the product complex of the gas-phase ligand exchange NbCl5 + Ga(CH3)3 → Nb(CH3)Cl4 + Ga(CH3)2Cl, singlet by PBE0-D3(BJ)//ωB97X-D3(BJ) (remark: not checked against measurements) → relative enthalpy at 298 K (vs. separated reactants) -87.8 kJ mol⁻¹
post-reaction complex of the abstraction Hf(CH3O)4 + OH → Hf(CH3O)3(HCHO) + H2O in the gas phase, doublet by PW6B95-D3(BJ)//ωB97X-D3(BJ) (remark: not checked against measurements) → relative enthalpy at 298 K (vs. separated reactants) -146.0 kJ mol⁻¹